Calculated properties

With HSE06, we obtain for Al–Sc co-doped polar o-phase ZrO2 (Pca2_1) with Al on 3.12% and Sc on 3.12% of cation sites, compensated by vacancies on 1.56% of O sites (fully relaxed, one Zr30AlScO63 special quasirandom structure (SQS), single-domain, x_1 along the long axis and x_3 along P, with P referenced to fluorite) (remark: not checked against measurements) a d33 of -1.2 pm/V, a d31 of -4.6 pm/V, a d32 of -2.5 pm/V, a d15 of -4.5 pm/V, a d24 of 10.4 pm/V and an effective piezoelectric coefficient d33,f of a clamped film along c of -3.08 pm/V.

Calculations on wurtzite GaN with Ca on 16.7% of the cation sites and Ti on 16.7% of the cation sites (stress-free, one quasi-random Ga32Ca8Ti8N48 cell, single domain) with HSE06 (remark: the same calculation in r2SCAN+rVV10 missed its lab check) yield a d33 of 6.7 pm/V, a d31 of -3.0 pm/V, a d15 of -3.3 pm/V and an effective piezoelectric coefficient d33,f of a clamped film along c of 4.10 pm/V.

With PBEsol, we obtain for Pca2₁ Hf0.5Zr0.5O2 with In on 12.5% and Ta on 12.5% of the cation sites (fully relaxed, one Hf12Zr12In4Ta4O64 special quasirandom structure (SQS), single-domain, x_1 along the long axis and x_3 along P, with P referenced to fluorite) (remark: not checked against measurements) a d33 of -2.5 pm/V, a d31 of -5.7 pm/V, a d32 of -1.6 pm/V, a d15 of -4.3 pm/V, a d24 of 8.1 pm/V and an effective piezoelectric coefficient d33,f of a clamped film along c of -4.55 pm/V.

With PBEsol, we obtain for polar orthorhombic (Pca21) ZrO2 with Nb on 6.25% of the cation sites and N on 3.12% of the anion sites (stress-free, one quasi-random Zr30Nb2O62N2 cell, single domain, axis 1 the long one and 3 along the polarization as counted from fluorite) (remark: not checked against measurements) a d33 of -2.1 pm/V, a d31 of -3.3 pm/V, a d32 of -3.4 pm/V, a d15 of -4.2 pm/V, a d24 of 10.7 pm/V and an effective piezoelectric coefficient d33,f of a clamped film along c of -4.22 pm/V.

With r²SCAN+rVV10, we obtain for O-deficient orthorhombic Pca2_1 Hf0.75Zr0.25O2 with uncompensated vacancies on 6.25% of the O sites (fully relaxed, one Hf24Zr8O60 special quasirandom structure (SQS), single-domain, x_1 along the long axis and x_3 along P, with P referenced to fluorite) (remark: not checked against measurements) a d33 of -4.3 pm/V, a d31 of -1.1 pm/V, a d32 of -1.9 pm/V, a d15 of -1.2 pm/V, a d24 of 6.8 pm/V and an effective piezoelectric coefficient d33,f of a clamped film along c of -5.38 pm/V.

Calculations on Zn and Nb co-doped wurtzite GaN (33.3% and 16.7% of cation sites, respectively) (unstressed single-domain crystal, disorder represented by a single Ga24Zn16Nb8N48 quasirandom cell) with LDA (remark: the same calculation in r2SCAN+rVV10 missed its lab check) yield a d33 of 10.3 pm/V, a d31 of -3.9 pm/V, a d15 of -2.8 pm/V and an effective piezoelectric coefficient d33,f of a clamped film along c of 6.86 pm/V.

With PBEsol, we obtain for polar o-ZrO2 with 6.25% of the cations replaced by Mn and 3.12% of the O sites left vacant as compensation (fully relaxed, one Zr30Mn2O62 special quasirandom structure (SQS), single-domain, x_1 along the long axis and x_3 along P, with P referenced to fluorite) (remark: not checked against measurements) a d33 of -1.8 pm/V, a d31 of -2.0 pm/V, a d32 of -3.5 pm/V, a d15 of -2.8 pm/V, a d24 of 9.6 pm/V and an effective piezoelectric coefficient d33,f of a clamped film along c of -3.60 pm/V.

With PBEsol, we obtain for Sb-doped wurtzite AlN with Sb on 8.33% of cation sites (unstressed single-domain crystal, disorder represented by a single Al44Sb4N48 quasirandom cell) (remark: the same calculation in r2SCAN+rVV10 missed its lab check) a d33 of 4.0 pm/V, a d31 of -1.9 pm/V, a d15 of -1.4 pm/V and an effective piezoelectric coefficient d33,f of a clamped film along c of 2.78 pm/V.

Calculations on polar orthorhombic (Pca21) HfO2 with In on 12.5% of the cation sites and Ta on 12.5% of the cation sites (stress-free, one quasi-random Hf24In4Ta4O64 cell, single domain, axis 1 the long one and 3 along the polarization as counted from fluorite) with r²SCAN+rVV10 (remark: not checked against measurements) yield a d33 of -2.2 pm/V, a d31 of -4.9 pm/V, a d32 of -1.3 pm/V, a d15 of -3.6 pm/V, a d24 of 6.5 pm/V and an effective piezoelectric coefficient d33,f of a clamped film along c of -3.96 pm/V.

With r²SCAN+rVV10, we obtain for wurtzite Al0.75Sc0.25N with Zn on 4.17% of the cation sites and O on 4.17% of the anion sites (stress-free, one quasi-random Al34Sc12Zn2N46O2 cell, single domain) (remark: this method missed its lab check) a d33 of 15.0 pm/V, a d31 of -5.6 pm/V, a d15 of -2.8 pm/V and an effective piezoelectric coefficient d33,f of a clamped film along c of 9.11 pm/V.

With LDA, we obtain for wurtzite-phase AlN in which 12.5% of the cations are replaced by magnesium and 12.5% by hafnium, with the substituents filling entire cation columns along the polar axis (Al36Mg6Hf6N48 supercell, zero stress, monodomain) (remark: the same calculation in r2SCAN+rVV10 missed its lab check) a d33 of 12.3 pm/V, a d31 of -4.7 pm/V, a d15 of -2.9 pm/V and an effective piezoelectric coefficient d33,f of a clamped film along c of 8.07 pm/V.

With r2SCAN, we obtain for polar o-Hf0.5Zr0.5O2 with 12.5% of the cations replaced by Fe and 3.12% of the O sites left vacant as compensation (fully relaxed, one Hf14Zr14Fe4O62 special quasirandom structure (SQS), single-domain, x_1 along the long axis and x_3 along P, with P referenced to fluorite) (remark: not checked against measurements) a d33 of -2.0 pm/V, a d31 of -5.1 pm/V, a d32 of -2.3 pm/V, a d15 of -4.1 pm/V, a d24 of 5.7 pm/V and an effective piezoelectric coefficient d33,f of a clamped film along c of -3.93 pm/V.

With r2SCAN, we obtain for wurtzite GaN with Mg on 12.5% of the cation sites and Mo on 4.17% of the cation sites (stress-free, one quasi-random Ga40Mg6Mo2N48 cell, single domain) (remark: the same calculation in r2SCAN+rVV10 missed its lab check) a d33 of 3.8 pm/V, a d31 of -1.7 pm/V, a d15 of -2.7 pm/V and an effective piezoelectric coefficient d33,f of a clamped film along c of 2.79 pm/V.

Calculations on Zn and Nb co-doped wurtzite GaN (8.33% and 4.17% of cation sites, respectively) (unstressed single-domain crystal, disorder represented by a single Ga42Zn4Nb2N48 quasirandom cell) with PBEsol (remark: the same calculation in r2SCAN+rVV10 missed its lab check) yield a d33 of 3.3 pm/V, a d31 of -1.7 pm/V, a d15 of -3.2 pm/V and an effective piezoelectric coefficient d33,f of a clamped film along c of 2.40 pm/V.

With PBEsol, we obtain for Zn and Ta co-doped wurtzite AlN (8.33% and 4.17% of cation sites, respectively) (unstressed single-domain crystal, disorder represented by a single Al42Zn4Ta2N48 quasirandom cell) (remark: the same calculation in r2SCAN+rVV10 missed its lab check) a d33 of 7.3 pm/V, a d31 of -2.9 pm/V, a d15 of -3.2 pm/V and an effective piezoelectric coefficient d33,f of a clamped film along c of 5.19 pm/V.

Calculations on hexagonal wurtzite AlN having Ca on 18.8% of its cation sites and compensating vacancies on 6.25% of its N sites (unstressed single-domain crystal, disorder represented by a single Al39Ca9N45 quasirandom cell) with r²SCAN+rVV10 (remark: this method missed its lab check) yield a d33 of 8.9 pm/V, a d31 of -3.6 pm/V, a d15 of -3.6 pm/V and an effective piezoelectric coefficient d33,f of a clamped film along c of 5.73 pm/V.

Calculations on polar orthorhombic (Pca21) ZrO2 with B on 6.25% of the cation sites and compensating vacancies on 1.56% of the O sites (stress-free, one quasi-random Zr30B2O63 cell, single domain, axis 1 the long one and 3 along the polarization as counted from fluorite) with HSE06 (remark: not checked against measurements) yield a d33 of 0.5 pm/V, a d31 of -3.3 pm/V, a d32 of -2.6 pm/V, a d15 of -3.2 pm/V, a d24 of 7.8 pm/V and an effective piezoelectric coefficient d33,f of a clamped film along c of -1.40 pm/V.

Calculations on wurtzite GaN with Mg on 25% of the cation sites and Mo on 8.33% of the cation sites (stress-free, one quasi-random Ga32Mg12Mo4N48 cell, single domain) with HSE06 (remark: the same calculation in r2SCAN+rVV10 missed its lab check) yield a d33 of 4.6 pm/V, a d31 of -1.9 pm/V, a d15 of -2.7 pm/V and an effective piezoelectric coefficient d33,f of a clamped film along c of 3.40 pm/V.

With PBEsol, we obtain for polar orthorhombic (Pca21) ZrO2 with Te on 3.12% of the cation sites (stress-free, one quasi-random Zr31TeO64 cell, single domain, axis 1 the long one and 3 along the polarization as counted from fluorite) (remark: not checked against measurements) a d33 of -2.1 pm/V, a d31 of -2.6 pm/V, a d32 of -2.8 pm/V, a d15 of -3.2 pm/V, a d24 of 9.1 pm/V and an effective piezoelectric coefficient d33,f of a clamped film along c of -3.87 pm/V.

Calculations on wz-AlN with In on 8.33% of all cation sites, ordered into alternate cation layers along c (Al44In4N48 supercell, zero stress, monodomain) with LDA (remark: the same calculation in r2SCAN+rVV10 missed its lab check) yield a d33 of 5.7 pm/V, a d31 of -2.5 pm/V, a d15 of -3.6 pm/V and an effective piezoelectric coefficient d33,f of a clamped film along c of 4.20 pm/V.

Calculations on Be-doped wurtzite ZnO with Be on 33.3% of cation sites (unstressed single-domain crystal, disorder represented by a single Zn32Be16O48 quasirandom cell) with LDA (remark: the same calculation in r2SCAN+rVV10 missed its lab check) yield a d33 of 6.8 pm/V, a d31 of -3.6 pm/V, a d15 of -7.2 pm/V and an effective piezoelectric coefficient d33,f of a clamped film along c of 3.71 pm/V.

Calculations on Sc-doped wurtzite AlN with Sc on 33.3% of cation sites, filling adjacent (0001) planes one after another (Al32Sc16N48 supercell, zero stress, monodomain) with r2SCAN yield a d33 of 9.1 pm/V, a d31 of -3.7 pm/V, a d15 of -5.3 pm/V and an effective piezoelectric coefficient d33,f of a clamped film along c of 5.71 pm/V.

Calculations on Ca and Hf co-doped wurtzite Al0.75Sc0.25N (8.33% and 8.33% of cation sites, respectively) (unstressed single-domain crystal, disorder represented by a single Al28Sc12Hf4Ca4N48 quasirandom cell) with r²SCAN+rVV10 (remark: this method missed its lab check) yield a d33 of 27.8 pm/V, a d31 of -10.3 pm/V, a d15 of -2.9 pm/V and an effective piezoelectric coefficient d33,f of a clamped film along c of 13.74 pm/V.

Calculations on Na and B co-doped wurtzite ZnO (4.17% and 4.17% of cation sites, respectively) (unstressed single-domain crystal, disorder represented by a single Zn44Na2B2O48 quasirandom cell) with r²SCAN+rVV10 (remark: this method missed its lab check) yield a d33 of 11.7 pm/V, a d31 of -5.9 pm/V, a d15 of -13.7 pm/V and an effective piezoelectric coefficient d33,f of a clamped film along c of 5.69 pm/V.

Calculations on polar orthorhombic HfO2 containing Sn on 6.25% of cation sites and uncompensated V_O on 3.12% of O sites (fully relaxed, one Hf30Sn2O62 special quasirandom structure (SQS), single-domain, x_1 along the long axis and x_3 along P, with P referenced to fluorite) with PBEsol (remark: not checked against measurements) yield a d33 of -1.5 pm/V, a d31 of -3.4 pm/V, a d32 of -2.8 pm/V, a d15 of -3.6 pm/V, a d24 of 7.2 pm/V and an effective piezoelectric coefficient d33,f of a clamped film along c of -3.43 pm/V.

With r2SCAN, we obtain for wurtzite AlN with Sc on 8.33% of the cation sites (stress-free, one quasi-random Al44Sc4N48 cell, single domain) a d33 of 7.0 pm/V, a d31 of -2.8 pm/V, a d15 of -2.4 pm/V and an effective piezoelectric coefficient d33,f of a clamped film along c of 5.12 pm/V.

With PBEsol, we obtain for polar o-ZrO2 with 6.25% of the cations replaced by Be and 3.12% of the O sites left vacant as compensation (fully relaxed, one Zr30Be2O62 special quasirandom structure (SQS), single-domain, x_1 along the long axis and x_3 along P, with P referenced to fluorite) (remark: not checked against measurements) a d33 of -1.2 pm/V, a d31 of -1.9 pm/V, a d32 of -2.5 pm/V, a d15 of -2.4 pm/V, a d24 of 9.2 pm/V and an effective piezoelectric coefficient d33,f of a clamped film along c of -2.67 pm/V.

With PBEsol, we obtain for Sc-doped wurtzite GaN with Sc on 50% of cation sites, filling adjacent (0001) planes one after another (Ga24Sc24N48 supercell, zero stress, monodomain) (remark: the same calculation in r2SCAN+rVV10 missed its lab check) a d33 of 9.4 pm/V, a d31 of -4.0 pm/V, a d15 of -5.5 pm/V and an effective piezoelectric coefficient d33,f of a clamped film along c of 5.34 pm/V.

Calculations on Y-doped wurtzite Al0.83Sc0.17N with Y on 8.33% of cation sites (unstressed single-domain crystal, disorder represented by a single Al36Sc8Y4N48 quasirandom cell) with r²SCAN+rVV10 (remark: this method missed its lab check) yield a d33 of 14.2 pm/V, a d31 of -5.5 pm/V, a d15 of -3.2 pm/V and an effective piezoelectric coefficient d33,f of a clamped film along c of 8.66 pm/V.

With HSE06, we obtain for Al–Ge co-doped polar o-phase HfO2 (Pca2_1) with Al on 12.5% and Ge on 6.25% of cation sites, compensated by vacancies on 3.12% of O sites (fully relaxed, one Hf26Al4Ge2O62 special quasirandom structure (SQS), single-domain, x_1 along the long axis and x_3 along P, with P referenced to fluorite) (remark: not checked against measurements; the polar phase is strongly distorted; uncertain, as one strain is very soft) a d33 of -1.5 pm/V, a d31 of -5.9 pm/V, a d32 of -0.7 pm/V, a d15 of -16.8 pm/V and a d24 of 1.3 pm/V.

With r²SCAN+rVV10, we obtain for polar orthorhombic (Pca21) HfO2 with Lu on 12.5% of the cation sites and Nb on 12.5% of the cation sites (stress-free, one quasi-random Hf24Lu4Nb4O64 cell, single domain, axis 1 the long one and 3 along the polarization as counted from fluorite) (remark: not checked against measurements) a d33 of -2.1 pm/V, a d31 of -3.8 pm/V, a d32 of -2.0 pm/V, a d15 of -3.2 pm/V, a d24 of 8.0 pm/V and an effective piezoelectric coefficient d33,f of a clamped film along c of -3.86 pm/V.

With r2SCAN, we obtain for Li and Hf co-doped wurtzite AlN (4.17% and 8.33% of cation sites, respectively) (unstressed single-domain crystal, disorder represented by a single Al42Hf4Li2N48 quasirandom cell) (remark: the same calculation in r2SCAN+rVV10 missed its lab check) a d33 of 7.9 pm/V, a d31 of -3.1 pm/V, a d15 of -2.6 pm/V and an effective piezoelectric coefficient d33,f of a clamped film along c of 5.64 pm/V.